DFT results

## MnAu14Ge (No. 38), neutral vacancy on the Au sublattice (site 7 of 7), 32-atom cell
r2SCAN meta-GGA results
average nearest-neighbor outward relaxation at the defect site: -0.072 Å
maximum host-atom displacement Δr_max: 0.343 Å

## MgPb2SnTe4 (No. 10), neutral vacancy on the Pb sublattice (site 2 of 2), 32-atom cell
r2SCAN meta-GGA results
average nearest-neighbor outward relaxation at the defect site: 0.066 Å
maximum host-atom displacement Δr_max: 0.129 Å

## Pd8Ga2Ge (No. 71), neutral vacancy on the Pd sublattice (next to 2 Ga, 2 Ge and 7 Pd), 33-atom cell
r2SCAN meta-GGA results
average nearest-neighbor outward relaxation at the defect site: -0.074 Å
maximum host-atom displacement Δr_max: 0.442 Å

## CaLa3In12 (No. 123), neutral vacancy on the In sublattice (site 1 of 5), 32-atom cell
r2SCAN meta-GGA results
average nearest-neighbor outward relaxation at the defect site: -0.056 Å
maximum host-atom displacement Δr_max: 0.364 Å

## TiMo7 (R-3m), neutral Mo-on-Ti antisite, 32-atom cell
r2SCAN meta-GGA results
average nearest-neighbor outward relaxation at the defect site: -0.018 Å
maximum host-atom displacement Δr_max: 0.026 Å

## SrPdAu4 (No. 187), neutral Pd antisite on the Au site (8-fold site), 36-atom cell
r2SCAN meta-GGA results
average nearest-neighbor outward relaxation at the defect site: -0.031 Å
maximum host-atom displacement Δr_max: 0.054 Å

## NbCuIn2 (No. 123), neutral vacancy on the Nb sublattice, 32-atom cell
r2SCAN meta-GGA results
average nearest-neighbor outward relaxation at the defect site: -0.033 Å
maximum host-atom displacement Δr_max: 0.139 Å

## ScRhCu4 (No. 216), neutral Sc antisite on the Cu site, 24-atom cell
r2SCAN meta-GGA results
average nearest-neighbor outward relaxation at the defect site: 0.066 Å
maximum host-atom displacement Δr_max: 0.125 Å

## Ti5Nb2Au (No. 139), neutral vacancy on the Ti sublattice (next to 2 Au, 4 Nb and 2 Ti), 32-atom cell
r2SCAN meta-GGA results
average nearest-neighbor outward relaxation at the defect site: -0.208 Å
maximum host-atom displacement Δr_max: 0.481 Å

## Ba3CaSn2O9 (No. 164), neutral vacancy on the Ba sublattice (site 1 of 2), 30-atom cell
r2SCAN meta-GGA results
average nearest-neighbor outward relaxation at the defect site: 0.068 Å
maximum host-atom displacement Δr_max: 0.137 Å

## Hf5In3 (No. 65), neutral vacancy on the In sublattice (next to 8 Hf and 4 In), 32-atom cell
r2SCAN meta-GGA results
average nearest-neighbor outward relaxation at the defect site: -0.024 Å
maximum host-atom displacement Δr_max: 0.060 Å

## Cd6SSe2Te3 (No. 25), neutral Te antisite on the Se site, 24-atom cell
HSE06 hybrid DFT results
average nearest-neighbor outward relaxation at the defect site: 0.131 Å
maximum host-atom displacement Δr_max: 0.145 Å

## Pd3AuP8 (No. 148), neutral vacancy on the P sublattice (next to 1 Au, 1 P and 2 Pd), 24-atom cell
r2SCAN meta-GGA results
average nearest-neighbor outward relaxation at the defect site: -0.064 Å
maximum host-atom displacement Δr_max: 0.313 Å

## Pt5Cu3 (No. 1), neutral Pt antisite on the Cu site (site 1 of 3), 24-atom cell
r2SCAN meta-GGA results
average nearest-neighbor outward relaxation at the defect site: 0.028 Å
maximum host-atom displacement Δr_max: 0.061 Å

## Ta2WSe2Te4 (No. 156), neutral vacancy on the Ta sublattice (site 2 of 2), 36-atom cell
r²SCAN+rVV10 results
average nearest-neighbor outward relaxation at the defect site: 0.029 Å
maximum host-atom displacement Δr_max: 0.142 Å

## Nb2Ru7Al5 (No. 10), neutral vacancy on the Ru sublattice (site 1 of 4), 28-atom cell
r2SCAN meta-GGA results
average nearest-neighbor outward relaxation at the defect site: -0.005 Å
maximum host-atom displacement Δr_max: 0.060 Å